Simulation summary

* bare θ-TaN(0001), ending in Ta, surface Ta atom (bonded to H and 3 N, and to O of the adsorbate; level with the adsorbate-free surface's top heavy atom) beside reacted acetic acid (split into C2H3O (on Ta), O (on Ta) and H (on Ta)), coverage 1.12 × 10¹⁴ cm⁻²: RPBE ΔSCF on r2SCAN+rVV10 geometries (remark: its lab check passed, but had no case like this; the surface is metastable, as it has a lower form; its calibration, in a metal, may not carry over; other products may be lower) Ta 4f7/2 core-level binding energy (CLBE, Fermi-level reference, aligned to one measured peak) 23.06 eV
* clean Ta(110), surface Ta atom (bonded to 10 Ta, and to 2 Cl of the adsorbate; 0.1 Å above the adsorbate-free surface's top heavy atom; one of 2 alike) beside reacted TaCl5 (split into Cl3Ta (on Ta) and 2 × Cl (on Ta)), coverage 0.81 × 10¹⁴ cm⁻²: r2SCAN ΔSCF on r2SCAN+rVV10 geometries (remark: its lab check passed, but had no case like this; other products may be lower) Ta 4f7/2 core-level binding energy (CLBE, Fermi-level reference, aligned to one measured peak) 22.20 eV, binding energy offset of the tantalum 4f7/2 photoemission peak from the substrate's own peak 0.63 eV, initial-state Ta 4f7/2 chemical shift referenced to the substrate signal 0.76 eV, final-state contribution to the Ta 4f7/2 core-level shift relative to the substrate peak -0.13 eV
* NH-terminated TiN(111) (1 ML of NH on the sites of the next N layer), Ta atom (in C8H24N4Ta; bonded to 4 N, and to N of the surface) of the adsorbed product of the step N-H* + Ta(NMe2)5 → N-Ta(NMe2)4* + HNMe2, coverage 1.08 × 10¹⁴ cm⁻²: r2SCAN ΔSCF on r2SCAN+rVV10 geometries (remark: its lab check passed, but had no case like this; an idealized termination; its calibration, in a metal, may not carry over; the product may have lower forms; less sure for a transition metal in a compound) Ta 4f7/2 core-level binding energy (CLBE, Fermi-level reference, aligned to one measured peak) 24.93 eV